Simulation summary

## calcite-type InBO3 (No. 167), Be on the B site
r2SCAN with HSE06 band edges results
remark: further charges may be stable
no. of unpaired electrons for defect charge 0: 1
no. of unpaired electrons for defect charge -1: 0.00

## CaSeO4 (No. 88), F on the O site
r2SCAN with HSE06 band edges results
no. of unpaired electrons for defect charge +1: 0.00
no. of unpaired electrons for defect charge 0: 1
no. of unpaired electrons for defect charge -1: 0.00

## Ba2LaNbO6 (C2/m), N on O's site, site 8j at 0.04 0.27 0.32
r2SCAN with HSE06 band edges results
remark: further charges may be stable
no. of unpaired electrons for defect charge +3: 0.00
no. of unpaired electrons for defect charge +2: 1
no. of unpaired electrons for defect charge +1: 0.00
no. of unpaired electrons for defect charge -1: 0.00

## Zn3In2Se6 (No. 146), N on the Se site, site at 0 0 0.3, multiplicity 3, Wyckoff letter a
r2SCAN+rVV10 with HSE06 band edges results
remark: further charges may be stable
no. of unpaired electrons for defect charge 0: 1
no. of unpaired electrons for defect charge -1: 0.00

## Ag2MgSnS4 (No. 111), Al on the Sn site
r2SCAN with HSE06 band edges results
no. of unpaired electrons for defect charge 0: 1
no. of unpaired electrons for defect charge -1: 0.00

## Sr2MgTeO6 (C2/m), interstitial H
r2SCAN with HSE06 band edges results
remark: further charges may be stable
no. of unpaired electrons for defect charge +1: 0.00
no. of unpaired electrons for defect charge 0: 1

## K2ThSeS2 (C2/m), Th vacancy
r2SCAN+rVV10 with HSE06 band edges results
remark: further charges may be stable
no. of unpaired electrons for defect charge +4: 0.00
no. of unpaired electrons for defect charge +2: 0.00
no. of unpaired electrons for defect charge 0: 0.00
no. of unpaired electrons for defect charge -3: 1
no. of unpaired electrons for defect charge -4: 0.00

## ordered Cd0.75Zn0.25Te (No. 121), antisite Te on the Cd sublattice, 4d position, fractional coordinates 0, 0.5, 0.25
r2SCAN+rVV10 with HSE06 band edges results
no. of unpaired electrons for defect charge +2: 0.00
no. of unpaired electrons for defect charge +1: 1
no. of unpaired electrons for defect charge 0: 0.00
no. of unpaired electrons for defect charge -1: 1
no. of unpaired electrons for defect charge -2: 0.00

## sulvanite Cu3NbTe4 (P-43m), Cu on Nb's site
r2SCAN+rVV10 with HSE06 band edges results
no. of unpaired electrons for defect charge +1: 1
no. of unpaired electrons for defect charge -2: 2

## chalcopyrite CdSnP2 (I-42d), Cd vacancy
r2SCAN+rVV10 with HSE06 band edges results
remark: further charges may be stable
no. of unpaired electrons for defect charge +2: 0.00
no. of unpaired electrons for defect charge +1: 1
no. of unpaired electrons for defect charge -2: 0.00

## Sc2(SeO3)3 (No. 176), Mg on the Sc site
r2SCAN with HSE06 band edges results
remark: further charges may be stable
no. of unpaired electrons for defect charge 0: 1
no. of unpaired electrons for defect charge -1: 0.00

## type-II clathrate Ge, substitutional N, site at 0.12 0.12 0.12, multiplicity 8, Wyckoff letter a
r2SCAN with HSE06 band edges results
no. of unpaired electrons for defect charge +1: 0.00
no. of unpaired electrons for defect charge 0: 1